DFT results

MgCdZn2O4 [Cm], (010) facet, 8.3 Å film | PBEsol | E_surf: 1.0 J/m^2
Pt5Ga3 [Cmmm], Si-on-Ga substitution (SiGa) (next to 2 Ga and 10 Pt), 1 in 12 | r²SCAN | substitution energy: 0.5 eV
InGaS3 [R3c] | r²SCAN | formation energy per atom: -0.7 eV atom⁻¹
WMoReS6 [Cm] | rev-vdW-DF2 | density of states within about 0.2 eV of the Fermi energy: 0.484 states/eV per atom
B20 RuSi, (001) facet, 21.3 Å film | PBEsol (remark: doubtful: it includes the strain energy of another functional's geometry) | E_surf: 2.4 J/m^2
β-Si3N4 [P63/m], (0001) facet, 4.4 Å film | PBE+D3(BJ) | electron affinity: 4.4 eV; vs expt.: Si3N4 (amorphous): electron affinity 2.1 eV
NbW [Pm-3m] | PBE | computed VBM–CBM gap: 0.0 eV
GeSb2Te4 [R-3m], Bi-on-Sb substitution (BiSb), 1 in 8 | LDA | substitution energy: 0.0 eV
ZrN [P63/mmc], (10-10) facet, 11.0 Å film | PBEsol | work function Φ: 4.0 eV; vs expt.: ZrN (Fm-3m): work function 3.9 eV
tetragonal AgGaS2, neutral native Ag interstitial (Ag_i), 32-atom cell, from the pure elements | r²SCAN (remark: doubtful: it includes the strain energy of another functional's geometry) | formation energy E_f: 2.4 eV
W3MoS4Se4 [P-6m2], As substituting for Se (next to 3 Mo), 1 in 12 | PET-OMAD-S (machine-learned potential) (remark: doubtful: it includes the strain energy of another functional's geometry) | substitution energy: 1.2 eV
WMoSe3Te [C2/m], sheet, 2 layers | r²SCAN | direction-averaged hole mass mh (harmonic mean): 1.110 m_e
TiCo2Be [Fm-3m], (110) facet, 7.9 Å film | r²SCAN | work function Φ: 4.5 eV
ordered PtSe0.25S1.75, sheet | HSE06 | computed max. energy gap near EF: 2.493 eV | computed E_LUMO − E_HOMO: 2.493 eV
VW3Si8 [Immm], (010) facet, 3.9 Å film | PBE | density of states within about 0.2 eV of the Fermi energy: 1.083 states/eV per atom
ZrSnS4 [P2/m], sheet, 2 layers | PBE+D3(BJ) | IP: 6.6 eV
Pb3ZrTi2O9 [Pm] | HSE06 | computed VBM–CBM gap: 3.3 eV
Cu8SbAs3 [Amm2], P substituting for As (site 1 of 2), 1 in 6 | PBE | substitution energy: 0.0 eV
Ta3Ga2 [P4/mbm], (100) surface, 10.3 Å film | PBE | work function Φ: 4.4 eV
Sr2Pt3O8 [R-3m] | WC | V/N: 14 Å^3/atom
SnGeSi4 [Imm2], (010) facet, 6.1 Å film, hydrogen-capped | HSE06 | computed VBM–CBM gap: 1.8 eV
YAl2N3 [P-3m1], Pb-on-Al substitution (PbAl), 1 in 8 | PBE | a-axis lattice constant: 3.147 Å | lattice constant c: 7.738 Å | average distance from the dopant site to its 6 nearest neighbors: 2.282 Å | ΔV_atom/V_atom: 5.138 %
L10 NiPd | AM05 | net spin moment: 0.5 μ_B/atom
ordered AlP0.2As0.8 [R3m] | PBE+D3 | computed minimum direct energy gap: 1.896 eV
Al2O3, (0001) film, about 9 Å thick, with Ga for the outermost Al | PBEsol | electron affinity: 2.4 eV
ordered AlTe0.5Se0.5 [R3m], sheet, 2 layers | r²SCAN+D3(BJ) (remark: doubtful) | IP: 5.6 eV
Sc3C2F [P-3m1], (11-20) facet, 8.3 Å film | vdW-DF2 | IP: 3.0 eV
wurtzite InSb, (11-20) facet, 9.2 Å film | PBEsol | IP: 4.8 eV; vs expt.: InSb (F-43m): ionisation energy 4.8 eV (photoemission threshold)
orthorhombic NiGe [Pnma], (100) surface, 10.6 Å film | PBEsol | mean nearest-neighbor separation: 2.341 Å | film thickness t from the outermost nuclear positions: 9.882 Å | minimum nearest-neighbour distance: 2.305 Å
YPbPS [P4/mmm], neutral native S interstitial (S_i), 32-atom cell, from the pure elements | PBEsol | formation energy E_f: 1.0 eV
Mg2CdO3 [I4/mmm], (110) surface, 6.7 Å film | PBEsol | E_surf: 0.7 J/m^2
zinc-blende CdSe, (110) facet, 12.9 Å film | PBEsol+D3(BJ) (remark: doubtful: it includes the strain energy of another functional's geometry) | E_surf: 0.6 J/m^2